Calculated properties

the aqueous equilibrium [MoO4]²⁻ + C4H6O6 ⇌ [MoO2(C4H3O6)(OH)(H2O)]²⁻, ligand, in any protonation state: L-tartrate; r²SCAN-D4/SMD//B3LYP-D4 with no outer waters (remark: not checked against measurements, and ωB97M-V/SMD's mean absolute error on binding constants is 8.1 log units); decimal logarithm of the equilibrium constant K at 25 °C: 11.4
the aqueous equilibrium [SbCl(OH)5]⁻ + Cl⁻ + H⁺ ⇌ [SbCl2(OH)4]⁻ + H2O; ωB97M-V/C-PCM//B3LYP-D4 with no outer waters and a literature proton hydration energy (remark: not checked against measurements, and ωB97M-V/SMD's mean absolute error on binding constants is 8.1 log units); decimal logarithm of the equilibrium constant K at 25 °C: 1.4
association equilibrium [TiO(OH)4]²⁻ + C2H4O2 ⇄ [TiO(C2H3O2)(OH)3(H2O)]²⁻ in aqueous medium, ligand, in any protonation state: acetate; r²SCAN-D4/SMD//B3LYP-D4 with no outer waters (remark: not checked against measurements, and ωB97M-V/SMD's mean absolute error on binding constants is 8.1 log units); decimal logarithm of the equilibrium constant K at 25 °C: 6.2
aqueous-phase ligand exchange between [MoOF2(OH)(H2O)2] and HF yielding [MoOF3(H2O)2] + H2O; LC-ωPBE-D3(BJ)/SMD//B3LYP-D4 with no outer waters (remark: not checked against measurements, and ωB97M-V/SMD's mean absolute error on binding constants is 8.1 log units; a structure keeps a stray imaginary mode); decimal logarithm of the equilibrium constant K at 25 °C: 7.5
formation of [Ti(C6H5O2)(OH)(H2O)4]²⁺ from [TiO(H2O)5]²⁺ and C6H6O2 in aqueous solution with release of H2O, ligand, in any protonation state: catecholate; ωB97M-V/SMD//B3LYP-D4 with 12 explicit outer waters (remark: not checked against measurements, and ωB97M-V/SMD's mean absolute error on binding constants is 1.8 log units); decimal logarithm of the equilibrium constant K at 25 °C: -3.8; standard reaction free energy ΔG° at 25 °C: 22.0 kJ/mol
reaction [TiCl3(OH)(H2O)2] + Cl⁻ + H⁺ ⇌ [TiCl4(H2O)2] + H2O in aqueous solution; LC-ωPBE-D3(BJ)/SMD//B3LYP-D4 with no outer waters and a literature proton hydration energy (remark: not checked against measurements, and ωB97M-V/SMD's mean absolute error on binding constants is 8.1 log units); decimal logarithm of the equilibrium constant K at 25 °C: 1.0
aqueous-phase ligand exchange between [Hf(OH)4(H2O)2] and C2H5NO2 yielding [Hf(C2H5NO2)(OH)4(H2O)] + H2O, ligand, in any protonation state: glycinate; ωB97M-V/C-PCM//B3LYP-D4 with no outer waters (remark: not checked against measurements, and ωB97M-V/SMD's mean absolute error on binding constants is 8.1 log units); decimal logarithm of the equilibrium constant K at 25 °C: 6.7
the aqueous equilibrium [AsO2(HO2)2]⁻ + H2O2 + H2O ⇌ [As(HO2)3(OH)3]⁻, ligand, in any protonation state: peroxide; ωB97M-V/SMD//B3LYP-D4 with 12 explicit outer waters (remark: not checked against measurements, and ωB97M-V/SMD's mean absolute error on binding constants is 1.8 log units); decimal logarithm of the equilibrium constant K at 25 °C: -0.6; standard reaction free energy ΔG° at 25 °C: 3.4 kJ/mol
the aqueous equilibrium [Si(OH)4] + C4H6O5 ⇌ [Si(C4H4O5)(OH)2(H2O)] + H2O, ligand, in any protonation state: L-malate; PBE0-D3(BJ)/SMD//B3LYP-D4 with 12 explicit outer waters (remark: not checked against measurements, and ωB97M-V/SMD's mean absolute error on binding constants is 1.8 log units); decimal logarithm of the equilibrium constant K at 25 °C: -3.1
the aqueous equilibrium [Hf(OH)2(H2O)6]²⁺ + NH3 ⇌ [Hf(NH3)(OH)2(H2O)5]²⁺ + H2O; PBE0-D3(BJ)/SMD//B3LYP-D4 with 12 explicit outer waters (remark: not checked against measurements, and ωB97M-V/SMD's mean absolute error on binding constants is 1.8 log units); decimal logarithm of the equilibrium constant K at 25 °C: 4.0
ligand exchange between [SiO(OH)3]⁻ and C6H8O7 yielding [Si(C6H6O7)(OH)3]⁻ and H2O in aqueous solution, ligand, in any protonation state: citrate; ωB97M-V/SMD//B3LYP-D4 with 12 explicit outer waters plus a DLPNO-CCSD(T) correction found without them (remark: not checked against measurements, and ωB97M-V/SMD's mean absolute error on binding constants is 1.8 log units); decimal logarithm of the equilibrium constant K at 25 °C: 3.9
uptake of one C2H4O2 molecule by [Ti(OH)4(H2O)2](aq) to produce [Ti(C2H3O2)(OH)3(H2O)](aq) with loss of 2 H2O, ligand, in any protonation state: acetate; ωB97M-V/SMD//B3LYP-D4 with 12 explicit outer waters (remark: not checked against measurements, and ωB97M-V/SMD's mean absolute error on binding constants is 1.8 log units); decimal logarithm of the equilibrium constant K at 25 °C: 6.0; standard reaction free energy ΔG° at 25 °C: -34.5 kJ/mol
uptake of one H2O2 molecule by [Zr(OH)4(H2O)2](aq) to produce [Zr(O2)(OH)2(H2O)2](aq) with loss of 2 H2O, ligand, in any protonation state: peroxide; ωB97M-V/SMD//B3LYP-D4 with 12 explicit outer waters plus a DLPNO-CCSD(T) correction found without them (remark: not checked against measurements, and ωB97M-V/SMD's mean absolute error on binding constants is 1.8 log units); decimal logarithm of the equilibrium constant K at 25 °C: 4.1
uptake of one C6H8O7 molecule by [TaO(OH)3(H2O)2](aq) to produce [Ta(C6H6O7)(OH)3(H2O)](aq) with loss of 2 H2O, ligand, in any protonation state: citrate; LC-ωPBE-D3(BJ)/SMD//B3LYP-D4 with no outer waters (remark: not checked against measurements, and ωB97M-V/SMD's mean absolute error on binding constants is 8.1 log units); decimal logarithm of the equilibrium constant K at 25 °C: 14.4
aqueous equilibrium [ZrCl(OH)(H2O)6]²⁺ + Cl⁻ + H⁺ ⇌ [ZrCl2(H2O)6]²⁺ + H2O; DLPNO-CCSD(T)/CBS//B3LYP-D4 plus ωB97M-V/SMD solvation with no outer waters and a literature proton hydration energy (remark: not checked against measurements, and ωB97M-V/SMD's mean absolute error on binding constants is 8.1 log units); decimal logarithm of the equilibrium constant K at 25 °C: 3.6
the aqueous equilibrium [MoO4]²⁻ + C3H4O4 ⇌ [MoO3(C3H2O4)(H2O)]²⁻, ligand, in any protonation state: malonate; PBE0-D3(BJ)/SMD//B3LYP-D4 with no outer waters (remark: not checked against measurements, and ωB97M-V/SMD's mean absolute error on binding constants is 8.1 log units); decimal logarithm of the equilibrium constant K at 25 °C: 3.6
the aqueous equilibrium [SiO2(OH)2]²⁻ + C2H6O2 ⇌ [SiO2(C2H5O2)(OH)]²⁻ + H2O, ligand, in any protonation state: ethylene glycol; ωB97M-V/C-PCM//B3LYP-D4 with no outer waters (remark: not checked against measurements, and ωB97M-V/SMD's mean absolute error on binding constants is 8.1 log units); decimal logarithm of the equilibrium constant K at 25 °C: 3.6
uptake of one C6H13NO4 molecule by [Ti(OH)4(H2O)2](aq) to produce [Ti(C6H11NO4)(OH)2](aq) with loss of 4 H2O, ligand, in any protonation state: bicinate; LC-ωPBE-D3(BJ)/SMD//B3LYP-D4 with no outer waters (remark: not checked against measurements, and ωB97M-V/SMD's mean absolute error on binding constants is 8.1 log units); decimal logarithm of the equilibrium constant K at 25 °C: 16.0
the aqueous equilibrium [WO4]²⁻ + C4H6O6 ⇌ [WO2(C4H3O6)(OH)(H2O)]²⁻, ligand, in any protonation state: L-tartrate; PBE0-D3(BJ)/SMD//B3LYP-D4 with no outer waters (remark: not checked against measurements, and ωB97M-V/SMD's mean absolute error on binding constants is 8.1 log units); decimal logarithm of the equilibrium constant K at 25 °C: 12.4
the aqueous equilibrium [Hf(OH)4(H2O)2] + CH4N2O ⇌ [Hf(CH4N2O)(OH)4(H2O)] + H2O, ligand, in any protonation state: urea; ωB97M-V/SMD//B3LYP-D4 with 12 explicit outer waters (remark: not checked against measurements, and ωB97M-V/SMD's mean absolute error on binding constants is 1.8 log units); decimal logarithm of the equilibrium constant K at 25 °C: 1.2; standard reaction free energy ΔG° at 25 °C: -7.0 kJ/mol
aqueous equilibrium [MoO3(OH)]⁻ + C6H5NO2 ⇌ [MoO3(C6H4NO2)(H2O)]⁻, ligand, in any protonation state: picolinate; r²SCAN-D4/SMD//B3LYP-D4 with 12 explicit outer waters (remark: not checked against measurements, and ωB97M-V/SMD's mean absolute error on binding constants is 1.8 log units); decimal logarithm of the equilibrium constant K at 25 °C: -0.3
aqueous-phase association [NbF4(OH)(H2O)] + HF ⇌ [NbF5(H2O)2]; ωB97M-V/SMD//B3LYP-D4 with 12 explicit outer waters (remark: not checked against measurements, and ωB97M-V/SMD's mean absolute error on binding constants is 1.8 log units; a species often fell apart among outer waters); decimal logarithm of the equilibrium constant K at 25 °C: 0.4; standard reaction free energy ΔG° at 25 °C: -2.3 kJ/mol
the aqueous equilibrium [WOF2(OH)(H2O)2] + HF ⇌ [WOF3(H2O)2] + H2O; PBE0-D3(BJ)/SMD//B3LYP-D4 with no outer waters (remark: not checked against measurements, and ωB97M-V/SMD's mean absolute error on binding constants is 8.1 log units); decimal logarithm of the equilibrium constant K at 25 °C: 6.3
the aqueous equilibrium [Zr(OH)2(H2O)6]²⁺ + H2O2 ⇌ [Zr(O2)(H2O)6]²⁺ + 2 H2O, ligand, in any protonation state: peroxide; PBE0-D3(BJ)/SMD//B3LYP-D4 with 12 explicit outer waters (remark: not checked against measurements, and ωB97M-V/SMD's mean absolute error on binding constants is 1.8 log units); decimal logarithm of the equilibrium constant K at 25 °C: 8.1
aqueous-phase ligand exchange between [Zr(OH)4(H2O)2] and C2H2O4 yielding [Zr(C2O4)(OH)2(H2O)3] + H2O, ligand, in any protonation state: oxalate; r²SCAN-D4/SMD//B3LYP-D4 with 12 explicit outer waters (remark: not checked against measurements, and ωB97M-V/SMD's mean absolute error on binding constants is 1.8 log units); decimal logarithm of the equilibrium constant K at 25 °C: 13.7
aqueous ligand exchange reaction [MoO4]²⁻ + C2H5NO2 → [MoO3(C2H3NO2)]²⁻ + H2O, ligand, in any protonation state: acetohydroxamate; ωB97M-V/SMD//B3LYP-D4 with no outer waters (remark: not checked against measurements, and ωB97M-V/SMD's mean absolute error on binding constants is 8.1 log units); decimal logarithm of the equilibrium constant K at 25 °C: 0.3; standard reaction free energy ΔG° at 25 °C: -1.8 kJ/mol
aqueous-phase ligand exchange between [Sn(OH)4(H2O)2] and NH2OH yielding [Sn(NH2OH)(OH)4(H2O)] + H2O, ligand, in any protonation state: hydroxylamine; DLPNO-CCSD(T)/CBS//B3LYP-D4 plus ωB97M-V/SMD solvation with no outer waters (remark: not checked against measurements, and ωB97M-V/SMD's mean absolute error on binding constants is 8.1 log units); decimal logarithm of the equilibrium constant K at 25 °C: 3.5
ligand exchange between [TaO(OH)4(H2O)]⁻ and HF yielding [TaF(OH)5]⁻ and H2O in aqueous solution; DLPNO-CCSD(T)/CBS//B3LYP-D4 plus ωB97M-V/SMD solvation with no outer waters (remark: not checked against measurements, and ωB97M-V/SMD's mean absolute error on binding constants is 8.1 log units); decimal logarithm of the equilibrium constant K at 25 °C: 8.1
uptake of one HNO2 molecule by [Ti(OH)4(H2O)2](aq) to produce [Ti(NO2)(OH)3(H2O)](aq) with loss of 2 H2O, ligand, in any protonation state: nitrite; r²SCAN-D4/SMD//B3LYP-D4 with no outer waters (remark: not checked against measurements, and ωB97M-V/SMD's mean absolute error on binding constants is 8.1 log units); decimal logarithm of the equilibrium constant K at 25 °C: 5.8
the aqueous equilibrium [WO2(OH)2(H2O)2] + C2H5NO2 ⇌ [WO2(C2H4NO2)(OH)(H2O)] + 2 H2O, ligand, in any protonation state: glycinate; PBE0-D3(BJ)/SMD//B3LYP-D4 with no outer waters (remark: not checked against measurements, and ωB97M-V/SMD's mean absolute error on binding constants is 8.1 log units); decimal logarithm of the equilibrium constant K at 25 °C: 4.5
ligand exchange between [B(OH)4]⁻ and HF yielding [BF(OH)3]⁻ and H2O in aqueous solution; LC-ωPBE-D3(BJ)/SMD//B3LYP-D4 with no outer waters (remark: not checked against measurements, and ωB97M-V/SMD's mean absolute error on binding constants is 8.1 log units); decimal logarithm of the equilibrium constant K at 25 °C: 10.3
the aqueous equilibrium [ReO3(OH)(H2O)] + H4SiO4 ⇌ [ReO3(H3SiO4)(H2O)2], ligand, in any protonation state: silicate; DLPNO-CCSD(T)/CBS//B3LYP-D4 plus ωB97M-V/SMD solvation with no outer waters (remark: not checked against measurements, and ωB97M-V/SMD's mean absolute error on binding constants is 8.1 log units); decimal logarithm of the equilibrium constant K at 25 °C: -2.9